DFT results

Crystal & Space group & Case & Method & Result \\
\hline
trigonal BaPd2SrZn2 & P-3m1 & neutral strontium-on-barium antisite defect, cell size N_atoms = 24 & hybrid DFT (HSE06) & density of electronic states g(E) within roughly 0.4 eV on either side of the Fermi level 0.335 states/eV per atom \\
monoclinic Cu2MnO5 & C2/m & neutral manganese-on-copper antisite defect (4-fold site), cell size N_atoms = 32 & DFT (r2SCAN) & density of electronic states g(E) within roughly 0.4 eV on either side of the Fermi level 0.250 states/eV per atom; spin polarization near the Fermi level 64.69 %; total magnetic moment per cell 8 μ_B; highest spin moment of any atom 2.802 μ_B \\
monoclinic GaHf4N2 & P2_1/m & neutral vacant gallium site, cell size N_atoms = 28 & vdW-DF2 & density of electronic states g(E) within roughly 0.4 eV on either side of the Fermi level 0.361 states/eV per atom \\
monoclinic Cu4Ga8Y & C2/m & gold-for-copper substitution, 1-in-8 replacement & GAM & density of electronic states g(E) within roughly 0.4 eV on either side of the Fermi level 0.295 states/eV per atom \\
rocksalt niobium carbide & Fm-3m & antimony-for-niobium substitution, 1-in-16 replacement & TM & density of electronic states g(E) within roughly 0.4 eV on either side of the Fermi level 0.354 states/eV per atom \\
cubic Ni7Zn & Fm-3m & iron-for-nickel substitution (next to 12 Ni), 1-in-28 replacement & BEEF-vdW & density of electronic states g(E) within roughly 0.4 eV on either side of the Fermi level 1.254 states/eV per atom; spin polarization near the Fermi level -50.21 %; total magnetic moment per cell 15.35 μ_B; highest spin moment of any atom 2.784 μ_B \\
tetragonal Al3La2SiZn4 & P-4m2 & - & hybrid DFT (HSE06) & density of electronic states g(E) within roughly 0.4 eV on either side of the Fermi level 0.234 states/eV per atom \\
NbW3S8 & Pm & - & rev-vdW-DF2 & density of electronic states g(E) within roughly 0.4 eV on either side of the Fermi level 0.274 states/eV per atom \\
orthorhombic CuMnS4Zr & Imma & - & DFT (r2SCAN) & density of electronic states g(E) within roughly 0.4 eV on either side of the Fermi level 0.291 states/eV per atom; spin polarization near the Fermi level 87.89 %; highest spin moment of any atom 3.974 μ_B \\
Ti3PtC2 & P63/mmc & neutral Ti vacancy (6-fold site), 48-atom cell & DFT (r2SCAN) & density of electronic states g(E) within roughly 0.4 eV on either side of the Fermi level 0.522 states/eV per atom \\
tetragonal MgPd9Zn2 & P4/mmm & mercury-for-zinc substitution, 1-in-8 replacement & BEEF-vdW & density of electronic states g(E) within roughly 0.4 eV on either side of the Fermi level 0.853 states/eV per atom \\
HfNbV2C4 & R3m & Mn substituting for V (site 1 of 4), 8.33% Mn & DFT-PBEsol & density of electronic states g(E) within roughly 0.4 eV on either side of the Fermi level 0.424 states/eV per atom; spin polarization near the Fermi level 1.68 %; total magnetic moment per cell 2.201 μ_B; highest spin moment of any atom 1.972 μ_B \\
tetragonal Au3BiMg2 & P4/mmm & germanium-for-bismuth substitution, 1-in-4 replacement & MS1 & density of electronic states g(E) within roughly 0.4 eV on either side of the Fermi level 0.355 states/eV per atom \\
orthorhombic Mo3NbW2 & Cmmm & neutral vacant tungsten site, cell size N_atoms = 36 & DFT (r2SCAN) & density of electronic states g(E) within roughly 0.4 eV on either side of the Fermi level 0.551 states/eV per atom \\
tetragonal RuTi2 & I4/mmm & vanadium-for-titanium substitution, 1-in-18 replacement & DFT (r2SCAN) & density of electronic states g(E) within roughly 0.4 eV on either side of the Fermi level 0.901 states/eV per atom \\
TaVMn2Ir2Al2 & P-4m2 & - & DFT (r2SCAN) & density of electronic states g(E) within roughly 0.4 eV on either side of the Fermi level 0.161 states/eV per atom \\